When NbNiAl2 (I-4m2, tetragonal) (-1.5% biaxial strain in the (001) plane) is calculated with PBEsol, the softest optical mode frequency at q = 0 (negative if unstable) is 132.7 1/cm.

We ran MACE-MPA-0 (machine-learned potential) on ScPb2SbO6 (P4/mmm) (+2.4% biaxial strain in the (100) plane) and found that its average volume per atom is 14 Å³ per atom.